First-principles data

1. monoclinic NaHP2O6 (C2/c): r2SCAN meta-GGA atomic volume 13.5 Å3/atom
2. hexagonal V2WB6 (P6/mmm): r2SCAN meta-GGA Vzz at the V nucleus 1.33 ×10²¹ V/m², (Vxx − Vyy)/Vzz at the V site 0.00, V quadrupolar coupling constant CQ (absolute value) 1.67 MHz, frequency of the uppermost V NQR line 0.357 MHz, Vzz at the W nucleus 9.95 ×10²¹ V/m², (Vxx − Vyy)/Vzz at the W site 0.00
3. orthorhombic Sr4IrZn3 (Pmm2): r2SCAN meta-GGA minimum Ir–Zn interatomic distance 2.51 Å, Zn–Zn nearest-neighbor distance 2.56 Å, minimum Sr–Ir interatomic distance 3.08 Å, minimum Sr–Zn interatomic distance 3.14 Å
4. orthorhombic KNaAsSe3 (Cmcm): r2SCAN+rVV10 normalized first moment of the occupied Se 4p projected density of states about EF -2.10 eV
5. cubic K4CaU3O12 (Im-3m): r2SCAN shifted to the HSE06 gap refractive index in the long-wavelength limit 1.96, electronic dielectric constant 3.83, index of refraction at 589 nm 2.01, Abbe number (νd) 24, direct absorption edge (α = 1 μm⁻¹) 4.27 eV, calculated absorption onset energy minus bandgap 0.23 eV
6. Sc2RuIn2 (I4/mmm): r2SCAN meta-GGA 450 nm reflectance 59 %, 550 nm reflectance 65 %, 633 nm reflectance 67 %, 650 nm reflectance 67 %
7. orthorhombic BaCu2Zn2As3 (Cmcm): r2SCAN meta-GGA Cu quadrupolar coupling constant CQ (absolute value) 7.66 MHz, frequency of the uppermost Cu NQR line 4.23 MHz, Vzz at the Zn nucleus 2.59 ×10²¹ V/m², (Vxx − Vyy)/Vzz at the Zn site 0.56, Zn quadrupolar coupling constant CQ (absolute value) 7.65 MHz, frequency of the uppermost Zn NQR line 2.18 MHz
8. triclinic Ag2PbNpBr8 (P-1): r2SCAN+U mean atoms-in-molecules (AIM) basin volume for Ag 24.3 Å3, mean atoms-in-molecules (AIM) basin volume for Pb 26.2 Å3, mean atoms-in-molecules (AIM) basin volume for Np 19.8 Å3, mean atoms-in-molecules (AIM) basin volume for Br 38.5 Å3